Calculated properties

Calculations on Sr2In3Ge in Pmm2 with r²SCAN yield a NN In–Ge separation of 2.64 angstrom, a closest In–In contact distance of 2.73 angstrom, a NN Sr–In separation of 3.53 angstrom and a NN Sr–Ge separation of 3.54 angstrom.
Calculations on AlMnCo2 in #123 with r²SCAN yield a NN Co–Al separation of 2.45 angstrom and a NN Co–Mn separation of 2.45 angstrom.
With r²SCAN+U, we obtain for Mn3SbO8 in P63mc a NN Mn–O separation of 1.90 angstrom and a NN Sb–O separation of 1.97 angstrom.
With r²SCAN+rVV10, we obtain for C26H12N4S2 in #2 a NN C–H separation of 1.08 angstrom, a NN C–N separation of 1.16 angstrom, a closest C–C contact distance of 1.36 angstrom and a NN C–S separation of 1.73 angstrom.
Calculations on CdCs2I2Cl2 in #139 with r²SCAN+rVV10 yield a NN Cd–Cl separation of 2.71 angstrom, a NN Cd–I separation of 2.91 angstrom and a NN Cs–Cl separation of 3.56 angstrom.
With r²SCAN, we obtain for Ni2La5Ge in #140 a closest Ni–Ni contact distance of 2.77 angstrom, a NN La–Ni separation of 2.96 angstrom and a NN La–Ge separation of 3.32 angstrom.
Calculations on Sn2Zn2SbAs3 in #5 with r²SCAN+rVV10 yield a NN Zn–As separation of 2.45 angstrom, a NN Zn–Sb separation of 2.61 angstrom and a NN Sn–As separation of 2.62 angstrom.
Calculations on C3H3NOS2 in #14 with r²SCAN+rVV10 yield a NN H–N separation of 1.03 angstrom, a NN C–H separation of 1.09 angstrom, a NN C–O separation of 1.22 angstrom, a NN C–N separation of 1.36 angstrom and a NN C–S separation of 1.65 angstrom.
With r²SCAN, we obtain for Pt15MnMg4 in #123 a NN Mn–Pt separation of 2.76 angstrom, a closest Pt–Pt contact distance of 2.76 angstrom and a NN Mg–Pt separation of 2.77 angstrom.
Calculations on FeHPO4 in #62 with r²SCAN+U yield a NN H–O separation of 1.21 angstrom, a NN P–O separation of 1.50 angstrom and a NN Fe–O separation of 1.91 angstrom.
With r²SCAN+rVV10, we obtain for C6H15CdN9O3 in #9 a NN O–H separation of 0.98 angstrom, a NN N–H separation of 1.02 angstrom, a NN C–H separation of 1.09 angstrom, a closest N–N contact distance of 1.30 angstrom, a NN C–N separation of 1.33 angstrom and a NN Cd–N separation of 2.24 angstrom.
With r²SCAN, we obtain for Ni2Rh5Pt in I4/mmm a NN Ni–Pt separation of 2.66 angstrom, a NN Ni–Rh separation of 2.66 angstrom and a closest Rh–Rh contact distance of 2.66 angstrom.
With r²SCAN, we obtain for BaAg6Al4 in P-6m2 a NN Ag–Al separation of 2.63 angstrom and a NN Ba–Ag separation of 3.48 angstrom.
With r²SCAN, we obtain for Al2Ni4ZrHf in #187 a NN Ni–Al separation of 2.44 angstrom, a NN Hf–Ni separation of 2.67 angstrom and a NN Zr–Ni separation of 2.70 angstrom.
Calculations on Zr4C2PS in #187 with r²SCAN yield a NN Zr–C separation of 2.33 angstrom, a NN Zr–P separation of 2.67 angstrom and a NN Zr–S separation of 2.69 angstrom.
Calculations on CuCoScSi2 in #119 with r²SCAN yield a NN Co–Si separation of 2.30 angstrom, a NN Cu–Si separation of 2.30 angstrom and a NN Sc–Si separation of 2.91 angstrom.
Calculations on C2H8Fe2N8O7S4 in P-1 with r²SCAN+rVV10 yield a closest S–S contact distance of 2.13 angstrom.
With r²SCAN, we obtain for In3NiY4 in #123 a NN Y–Ni separation of 2.94 angstrom and a NN Y–In separation of 3.27 angstrom.
Calculations on W3Ta in #10 with r²SCAN yield a NN Ta–W separation of 2.76 angstrom and a closest W–W contact distance of 2.76 angstrom.
Calculations on CaNiRhO4 in C2/c with r²SCAN+U yield a NN Rh–O separation of 1.98 angstrom, a NN Ni–O separation of 2.03 angstrom and a NN Ca–O separation of 2.23 angstrom.
With r²SCAN+rVV10, we obtain for InNa3Br6 in #163 a NN In–Br separation of 2.69 angstrom and a NN Na–Br separation of 2.89 angstrom.
With r²SCAN+rVV10, we obtain for C13H8N2O5 in #2 a NN C–H separation of 1.08 angstrom, a NN C–O separation of 1.22 angstrom, a NN O–N separation of 1.22 angstrom and a closest C–C contact distance of 1.38 angstrom.
Calculations on ThRhAl in P-62m with r²SCAN yield a NN Rh–Al separation of 2.64 angstrom and a NN Th–Rh separation of 2.99 angstrom.
With r²SCAN, we obtain for V4InGeN2 in P-6m2 a NN V–N separation of 2.02 angstrom, a NN V–Ge separation of 2.66 angstrom and a NN V–In separation of 2.93 angstrom.
With r²SCAN, we obtain for Pd3RhSr2Ge4 in #115 a NN Pd–Ge separation of 2.51 angstrom, a NN Rh–Ge separation of 2.51 angstrom and a NN Sr–Pd separation of 3.28 angstrom.
With r²SCAN, we obtain for Y4As3Se in #139 a NN Y–As separation of 2.85 angstrom and a NN Y–Se separation of 2.90 angstrom.
Calculations on CuNbGeSi in #129 with r²SCAN yield a NN Cu–Si separation of 2.39 angstrom, a closest Ge–Ge contact distance of 2.57 angstrom and a NN Nb–Si separation of 2.69 angstrom.
With r²SCAN+rVV10, we obtain for YCaCsCl6 in #149 a NN Y–Cl separation of 2.64 angstrom, a NN Ca–Cl separation of 2.73 angstrom and a NN Cs–Cl separation of 3.44 angstrom.
With r²SCAN, we obtain for Ag5Mg3 in #123 a NN Mg–Ag separation of 2.83 angstrom.
Calculations on UNiGe in Pnma with r²SCAN yield a NN Ni–Ge separation of 2.44 angstrom and a NN U–Ni separation of 2.86 angstrom.
Calculations on Cs2MnH6 in P63mc with r²SCAN yield a NN Mn–H separation of 1.64 angstrom and a NN Cs–H separation of 3.14 angstrom.
Calculations on W2Pr2O9 in #14 with r²SCAN yield a NN W–O separation of 1.79 angstrom and a NN Pr–O separation of 2.38 angstrom.